First-principles data

| crystal | space group | theory | remark | B0 [GPa] |
|---|---|---|---|---|
| CuAl2Si | #194 | SevenNet-l3i5 (machine-learned potential) | doubtful: it relaxed to a cell whose proportions differ from the given one's by over 8% | 67 |
| Cs2TeO4 | I4/mmm | HSE06 hybrid DFT | - | 26 |
| Hf3Se2Te4 | #164 | r2SCAN+D3(BJ) | - | 28 |
| La2Ag3AuSi4 | C222 | PET-OMat-S (machine-learned potential) | - | 96 |